First-principles data

crystal	symmetry	system	theory	remark	result
InZnCsCl₆	P312	-	DFT (LDA)	-	electron effective mass 0.61 m_0
Bi₂Rh₃S₂	R3̄m	neutral rhodium vacancy, 28-atom simulation cell	r2SCAN-L	-	DOS within ~0.4 eV of EF 0.497 states/eV per atom
WZ InP	-	molybdenum replacing indium, 1 in every 18 substituted	DFT (r2SCAN)	-	net μ_spin per cell 1 Bohr magnetons; highest spin magnetic moment among all atomic sites 0.669 Bohr magnetons
Ni₂Al₂Co₂TaTi	Cm	-	MACE-MPA-0 (machine-learned potential)	-	enthalpy of formation -0.32 eV per atom
Zn₉Au₂Ca₃	C2/m	neutral gold on the calcium site (next to 2 Au and 14 Zn), 28-atom simulation cell	MS-B86bl	-	DOS within ~0.4 eV of EF 0.361 states/eV per atom
rhombohedral BiBaO₃ (101̄0)	-	t_film = 3.6 Å	r2SCAN+SOC	-	conduction band minimum below the vacuum level 3.79 eV
PtNb₂Ti	P4₂/mmc	neutral titanium vacancy, 32-atom simulation cell, with respect to the elemental phases	PET-OMat-S (machine-learned potential)	-	ΔEf 2.62 eV
B6C	R-3m	Ge substituting for B (next to 1 C), 1 in 48	DFT (LDA)	-	DOS within ~0.4 eV of EF 0.081 states/eV per atom
CuPt₂	-	thin (0001)-oriented layer, film thickness ~13 Å	PBEsol+SOC	-	theoretical bandgap energy 0.00 eV
WIr₃ZrHf	R3m	-	MACE-MPA-0 (machine-learned potential)	-	mean atomic volume 17.2 Å^3/atom
PdY₄S₂	Cmcm	-	HISS	-	DOS within ~0.4 eV of EF 0.457 states/eV per atom
InLa₂Ge₂	P4/mbm	-	DFT (r2SCAN)	-	bulk modulus B0 61 GPa
HgLiFrSe₂	I4̄m2	-	PET-MAD-S 1.6 (machine-learned potential)	-	bulk modulus B0 25 GPa
Al₃GaIn₂Sb₆	P1	-	DFT (r2SCAN)	-	theoretical max. energy gap near EF 0.915 eV; theoretical occupied-unoccupied gap 0.915 eV
HfNbTa2C4	P-1	-	r2SCAN+SOC	-	DOS within ~0.4 eV of EF 0.295 states/eV per atom
Ga₄NiCo₂Ir	R3̄m	-	HSEsol	-	theoretical bandgap energy 0.00 eV
MgZnS2	P-4m2	Br substituting for S, under +1.5% of biaxial strain in the (001) plane, 1 in 16	SCAN	-	theoretical max. energy gap near EF 3.051 eV; theoretical occupied-unoccupied gap 0.000 eV
ThCr2Si2-type Co₂NpSi₂	-	arsenic replacing silicon, 1 in every 10 substituted	rVV10	not the ground state	substitution energy 0.27 eV
SrCuBiS3	Cmcm	-	DFT (r2SCAN)	-	lattice constant a 3.994 Å; unit cell dimension b 13.01 Å; lattice parameter c 10.49 Å
Rb4TlF5	I4	neutral F vacancy (6-fold site), 40-atom cell, from the pure elements	DFT (r2SCAN)	-	ΔEf 5.78 eV
Zn₄Ag₂Sc₈MgLi	P2/m	-	MACE-MPA-0 (machine-learned potential)	-	enthalpy of formation -0.24 eV per atom
Al₅PSb₄	R3m	-	PET-OMAD-S+D3(BJ) (machine-learned potential)	-	stiffness matrix element C44 25.32 GPa; polycrystalline Poisson's ratio ν (Hill average) 0.292; hardness (Vickers, empirical estimate) 4.318 GPa; longitudinal sound velocity vl (polycrystalline) 4.863 km/s; vt (polycrystal) 2.637 km/s; elastic Debye temperature θD 294.3 K
TaLaBa₂O₆	R3̄	iridium replacing tantalum, 1 in every 4 substituted	GW (G0W0@HSE06)	-	theoretical max. energy gap near EF 2.255 eV; theoretical occupied-unoccupied gap 1.771 eV
Mn4Ir7Ge6	Im-3m	Ag substituting for Ir (6-fold site), 1 in 14	MACE-MPA-0 (machine-learned potential)	not the ground state	substitution energy 2.07 eV